{"compound": "silicon (100) surface (2×1) whose dimers each carry one hydrogen atom and one OH group, with all the groups on the same side of the row", "system": "Ti atom (bonded to 4 O, and to O of the surface) of intact adsorbed Ti(OMe)4, areal coverage of 0.85 per square nanometer", "method": "HSE06 ΔSCF on r2SCAN+rVV10 geometries", "remark": "its lab check passed, but had no case like this; the surface is metastable, as it has a lower form; its calibration, in a metal, may not carry over; at best metastable, as a reacted form is lower; less sure, as electrons probably drifted into a level that the hole pulls down; less sure for a transition metal in a compound", "Ti 2p3/2 binding energy (referenced to the vacuum level of the adsorbate-free surface, calibrated to one measured line) [eV]": 462.00}
{"compound": "bare TiN (100) substrate", "system": "surface Ti atom (bonded to 5 N, and to Cl of the adsorbate; level with the adsorbate-free surface's top heavy atom; one of 5 alike) beside reacted WCl6 (split into Cl4W (on N and Ti) and 2 × Cl (on Ti)), areal coverage of 0.86 per square nanometer", "method": "PBEsol ΔSCF on r2SCAN+rVV10 geometries", "remark": "its lab check passed, but had no case like this; its calibration, in a metal, may not carry over; other products may be lower", "binding energy of the Ti 2p3/2 photoemission line (zero at the Fermi level, calibrated using one measured line) [eV]": 454.98}